1. stishovite (SiO2) (P42/mnm): WC (remark: doubtful: it includes the strain energy of another functional's geometry) total energy with respect to the Cc structure 56.86 meV per atom